Computed values

Calculations on an O vacancy holding one H (charge 0; as H on metal; the missing O was bonded to 2 Ga and 1 Zn; nearest metals Ga at 1.7 Å, Ga at 1.8 Å, Zn at 3.1 Å, Zn at 3.4 Å and In at 3.8 Å) in reduced-density amorphous InGaZnO₄ (ρ = 5.24 g cm⁻³) with r²SCAN (remark: not checked against measurements; a learned potential made the glass; this form is never the stable one in HSE06) yield a second-moment width √M_2 of the full In, Ga and H ESR hyperfine envelope of 121.8 mT, a second-moment width √M_2 of the full In, Ga and H ESR hyperfine envelope omitting the nucleus with the largest share of M_2 of 76.6 mT and a normalized participation ratio of the spin density (~170-atom cell) of 0.038.